{"formula": "Ba2GaNbO6", "sg": "Fm-3m", "xc": "mBJ", "remark": "doubtful", "electron band mass [m_0]": 2.18}
{"formula": "AlPS4", "sg": "I-4", "xc": "OFR2", "electron band mass [m_0]": 0.77}
{"formula": "Ga2AlB2As5", "sg": "R3m", "xc": "DFT-HSE06", "electron band mass [m_0]": 0.23}
{"formula": "BaSrZr2O6", "sg": "Imm2", "xc": "DFT-PBEsol", "electron band mass [m_0]": 0.66}
{"formula": "Ag2CdSnSSe3", "sg": "Cm", "xc": "DFT-HSE06", "electron band mass [m_0]": 0.11}
{"formula": "ZnSn3O4", "sg": "Pmm2", "xc": "rVV10", "electron band mass [m_0]": 0.55}
{"formula": "Cd2HgSTe2", "sg": "I-4m2", "xc": "MGGAC", "electron band mass [m_0]": 0.12}
{"formula": "InGa5P4As2", "sg": "P1", "xc": "r2SCAN+SOC", "electron band mass [m_0]": 0.11}
{"formula": "Ir4P4Te3S", "sg": "R3", "xc": "r2SCAN+D3(BJ)-ATM", "electron band mass [m_0]": 0.66}
{"formula": "CsRbPb2F6", "sg": "Pm", "xc": "DFT-HSE06", "remark": "doubtful", "electron band mass [m_0]": 0.99}
{"formula": "BiGaF6", "sg": "R-3", "xc": "DFT-HSE06", "remark": "doubtful", "electron band mass [m_0]": 0.69}
{"formula": "PtPN", "sg": "P2_13", "xc": "DFT-r2SCAN", "electron band mass [m_0]": 0.49}
{"formula": "Hf2TiS4Se2", "sg": "Cm", "xc": "rVV10", "remark": "doubtful", "electron band mass [m_0]": 0.69}
{"formula": "MgCaSe2", "sg": "R3m", "xc": "DFT-r2SCAN", "electron band mass [m_0]": 0.25}
{"formula": "Li3SbSe2S2", "sg": "Fmm2", "xc": "vdW-DF3-opt2", "remark": "doubtful", "electron band mass [m_0]": 0.69}
{"formula": "Cd2Be2S3Se", "sg": "Amm2", "xc": "mBJ", "electron band mass [m_0]": 0.30}
{"formula": "KLiPdCl6", "sg": "P312", "xc": "DFT-r2SCAN", "remark": "doubtful", "electron band mass [m_0]": 5.87}
{"formula": "Y2SnMoO8", "sg": "I-4", "xc": "mBJ", "electron band mass [m_0]": 3.66}
{"formula": "Sn3As2Se3S3", "sg": "P1", "xc": "DFT-r2SCAN", "electron band mass [m_0]": 0.33}
{"formula": "Be2Si2P3As", "sg": "C2", "xc": "TASK", "electron band mass [m_0]": 0.34}
{"formula": "AgGeP", "sg": "R3m", "xc": "DFT-PBEsol", "electron band mass [m_0]": 0.16}
{"formula": "Mg3Zn3S5Se", "sg": "P3m1", "xc": "r2SCAN+D3(BJ)", "electron band mass [m_0]": 0.22}
{"formula": "KCdSbBr6", "sg": "P312", "xc": "SCAN+rVV10", "electron band mass [m_0]": 1.02}
{"formula": "P4O2S2TeSe", "sg": "Cm", "xc": "DFT-PBEsol", "electron band mass [m_0]": 0.31}
{"formula": "Ba6Se3Te2S", "sg": "C2/m", "xc": "TM", "remark": "doubtful", "electron band mass [m_0]": 0.41}
{"formula": "Cd2Zn2SeTe3", "sg": "R3m", "xc": "TASK", "electron band mass [m_0]": 0.17}
{"formula": "Ba2Al3InSe4Te4", "sg": "Pm", "xc": "DFT-r2SCAN", "electron band mass [m_0]": 0.49}
{"formula": "Cd3SnSe4", "sg": "I-42m", "xc": "DFT-PBEsol", "electron band mass [m_0]": 0.30}
{"formula": "Al3BP3As", "sg": "Pmm2", "xc": "mBEEF", "electron band mass [m_0]": 0.33}
{"formula": "B2GaAl2N5", "sg": "I-4m2", "xc": "TM", "electron band mass [m_0]": 0.52}
{"formula": "ZnGa2Se2S2", "sg": "C2", "xc": "r2SCAN+D4", "electron band mass [m_0]": 0.19}
{"formula": "CaICl (calcium chloride iodide)", "sg": "C2/m", "xc": "DFT (LDA)", "electron band mass [m_0]": 0.86}